Computed values

crystal, symmetry, case, method, remark, wavenumber of the lowest-lying optical phonon at the Brillouin zone centre (negative if imaginary) [cm-1]
TaS2, -, atomically thin sheet, DFT (PBEsol), -, 226.7
SnGeSSe3, P3m1, -, PET-MAD-S 1.6+D3(BJ) (machine-learned potential), -, 25.84
tetragonal ordered GaP0.8As0.2, I-4, -, GFN1-xTB (tight binding), -, 89.53
Sn3Si5, P-43m, -, DFT (r2SCAN), -, 74.34
SiSeH2, P4/mmm, on the lattice of SiTeH2, rev-vdW-DF2, -, -285.8
monoclinic Nb3CN2, C2/m, -, PET-OMAD-S (machine-learned potential), -, -64.69
B2 ScRu, -, -3.6% uniaxial strain along [001], DFT (PBEsol), -, 223.4
tetragonal AlCu, P4/mmm, -, DFT (r2SCAN), -, 247.7
zinc-blende CdTe, F-43m, -1.5% biaxial strain in the (001) plane, DFT (PBEsol), -, 144.2
orthorhombic MnNbO4, Cmmm, -, DFT (PBEsol), not the ground state, 82.72
rock-salt RbF, Fm-3m, -2% biaxial strain in the (110) plane, RPBE+D3, -, 135.2
rhombohedral B2NP, R3m, +2.4% uniaxial strain along [0001], GFN1-xTB (tight binding), -, 285.3
IrNi3Si8, P4/mmm, -, SevenNet-l3i5 (machine-learned potential), doubtful: it relaxed to a cell whose proportions differ from the given one's by over 8%, 62.07
tetragonal BaAl2ZrO6, I-42m, -, MACE-MPA-0+D3(BJ) (machine-learned potential), -, -240.4
rhombohedral AlIn2GaO6, R3, on the lattice of ScIn2GaO6, MACE-MPA-0 (machine-learned potential), -, 110.3
CrWN2, P-3m1, -, PET-OMat-S (machine-learned potential), -, -127.6